Computed values

Zr3Pd2Zn (P4mm) was studied in MACE-MPA-0 (machine-learned potential), where its elastic stiffness c44 equals 52.14 GPa, its Poisson's ratio (Voigt–Reuss–Hill average) equals 0.364, its longitudinal sound velocity vl (polycrystalline) equals 4.621 km s⁻¹, its polycrystalline transverse sound velocity equals 2.136 km s⁻¹ and its θD from the mean sound velocity equals 269.3 K.

Cu1 Ni1 Zr4 (Cmmm, orthorhombic) was studied in GGA-PBEsol, where its E_form equals -0.20 eV atom⁻¹.

Ag1 Au3 Ni2 (P4/mmm, tetragonal) was studied in HSE (remark: doubtful: the cell isn't fully relaxed), where its theoretical bandgap energy equals 0.00 eV.

Li2 N9 Na1 (C2/m, monoclinic) was studied in r2SCAN+D3(BJ), where its volume equals 11.5 Å^3/atom.

Within r²SCAN, Be2 Hg2 S5 Zn1 (I-4m2, tetragonal) is found to have a unit-cell edge length a of 3.729 Å, a c lattice constant of 28.15 Å, a theoretical density of 5.470 g/cm3, an average nearest-neighbour interatomic distance of 2.283 Å, a distance from mercury to the closest atom in its first coordination shell of 2.538 Å and a longest Hg–neighbour distance in the first coordination sphere of 2.539 Å.

Mo2 P1 Si1 (P4mm, tetragonal) was studied in GGA-PBEsol, where its lowest zone-center optical phonon frequency (negative if imaginary) equals 204.2 1/cm, its phonon-limited basal-plane resistivity at 300 K equals 17.06 μΩ cm, its phonon contribution to the c-axis resistivity at 300 K equals 14.84 μΩ cm, its electron-phonon coupling strength λ equals 0.346 and its electronic mean free path at T = 300 K equals 8.422 nm.

As1 B2 P1 (Pmc21, orthorhombic) (-1.2% biaxial strain in the (001) plane) was studied in rSCAN, where its theoretical bandgap energy equals 1.07 eV.

Within r²SCAN, CaCdOS (P63mc) is found to have a directionally averaged hole effective mass (harmonic mean) of 0.569 m_0.

LaInSi2 (P-3m1) (-4.5% biaxial strain in the (11-20) plane, other dimensions held) was studied in r²SCAN, where its lowest zone-center optical phonon frequency (negative if imaginary) equals 67.34 1/cm.

Rh4 V1 (I4/m, tetragonal) was studied in PET-OMat-S (machine-learned potential) (remark: without LO-TO splitting), where its top zone-centre optical mode equals 218 1/cm.

Within rVV10, Mo1 S5 Se3 W3 (P3m1, trigonal) (-0.8% uniaxial strain along [11-20]) is found to have a lowest zone-center optical phonon frequency (negative if imaginary) of 15.40 1/cm.

Sc2Ru3Al (Cmmm) was studied in r2SCAN+SOC, where its volume equals 15.3 Å^3/atom.